Simulation summary

crystal  symmetry  system  theory  remark  result
Ni$_2$Rh$_2$AsP  P4mm  neutral Rh antisite on the As site, 24 atoms per supercell  AM05  doubtful: the average over energy may be far from the value at the Fermi level itself, and can even change the other way  density of states within about 0.4 eV of the Fermi energy 0.717 states/eV per atom
YbH$_2$O$_2$Cl  P2$_1$/m  (010) surface, 5.3 Å slab  HSE06 hybrid DFT  doubtful; 4f levels left out  calculated minimum direct band gap 5.841 eV
CdVI$_4$  -  2D sheet  HSEsol  -  ionization potential (IP) 6.3 eV
VTi$_2$HfN$_4$  P4mm  -  r2SCAN meta-GGA  -  density of states within about 0.4 eV of the Fermi energy 0.532 states/eV per atom
perovskite gadolinium indate  -  (100) surface, 8.8 Å slab  v2-sregTM  -  maximum spin magnetic moment on a single atom 6.797 μB
In$_5$NP$_3$As  Cm  (010) surface, 6.1 Å slab  DFT (PBEsol)  -  γ$_{surf}$ 0.7 J/m²
SrHOBr  P6$_3$mc  (11$\bar{2}$0) surface, 10.4 Å slab  HSE06 hybrid DFT  -  ionization potential (IP) 7.0 eV
PtIr$_3$Ge$_4$  Pm  neutral Ge self-interstitial, 32 atoms per supercell  r2SCAN meta-GGA  -  maximum displacement of a host atom from its unrelaxed position 0.425 Å
Cu$_3$Pt$_4$  R3  Au incorporated on the Pt sublattice (site 1 of 2), on 1 of 16 sublattice sites  vdW-DF2  -  density of states within about 0.4 eV of the Fermi energy 0.755 states/eV per atom
Ag2CdSnS3Se  Cm  Co substituting for Ag, 1 in 8  r2SCAN meta-GGA  -  lattice constant a 8.267 Å; b-axis lattice constant 8.146 Å; c-axis length 7.184 Å; mean distance between the dopant and its 4 nearest neighbours 2.336 Å; per-atom volume change ΔV/V$_0$ -1.659 %
BiSbTe$_3$  P2$_1$/m  -  DFT-LDA  -  calculated minimum direct band gap 0.209 eV
CrU$_2$N$_3$  Immm  -  TM  doubtful  density of states within about 0.2 eV of the Fermi energy 0.929 states/eV per atom; DOS spin polarization near E$_F$ 34.39 %; maximum spin magnetic moment on a single atom 1.334 μB
wolframite indium orthoniobate  -  Pt incorporated on the In sublattice, on 1 of 8 sublattice sites  HSE06 hybrid DFT  -  substitution energy 4.4 eV
Ba$_5$Se$_4$Te  Immm  -  PET-OMAD-S (machine-learned potential)  -  volume 37 Å³/atom
Ag$_2$MgTeSe$_4$  Imma  (110) surface, 13.9 Å slab  PET-OMat-S (machine-learned potential)  -  γ$_{surf}$ 0.2 J/m²
CdCl2-type cadmium(II) bromide  -  -  MACE-MPA-0+D3(BJ) (machine-learned potential)  -  volume 29 Å³/atom
La6GeTe3S2  C2/m  (010) surface, 19.3 Å film  r2SCAN meta-GGA  -  density of states within about 0.2 eV of the Fermi energy 0.489 states/eV per atom
NbSeI$_3$  C2/c  As incorporated on the Se sublattice, on 1 of 8 sublattice sites  HISS  -  calculated largest gap near E$_F$ 1.332 eV; calculated energy gap between occupied and unoccupied states 1.332 eV; total magnetic moment per cell 1 μB; maximum spin magnetic moment on a single atom 0.430 μB
Mg2RuH4  Cmcm  Os substituting for Ru, 1 in 8  HSE06 hybrid DFT  -  calculated largest gap near E$_F$ 1.710 eV; calculated energy gap between occupied and unoccupied states 1.710 eV
PtNaCsAs$_2$  C2/c  neutral vacant As site, 30 atoms per supercell  DFT (PBEsol)  doubtful  total magnetic moment per cell 0.299 μB; maximum spin magnetic moment on a single atom 0.032 μB
Al$_2$Ga$_6$N$_5$P$_3$  Cm  neutral Cu interstitial, 32-atom host supercell, chemical potentials taken from the elemental phases  DFT (PBEsol)  -  formation energy E$_f$ 2.3 eV
Nb2W2S5Se3  P1  Cl substituting for Se (site 1 of 3), 1 in 6  HSE06 hybrid DFT  -  density of states within about 0.4 eV of the Fermi energy 0.293 states/eV per atom
Bi$_2$Se$_3$O$_{10}$  C2/c  Mn incorporated on the Se sublattice (3-fold site), on 1 of 6 sublattice sites  DFT (PBEsol)  -  total magnetic moment per cell 3 μB; maximum spin magnetic moment on a single atom 2.325 μB
HfRhNiZn  I-4m2  -  HISS  -  density of states within about 0.4 eV of the Fermi energy 0.269 states/eV per atom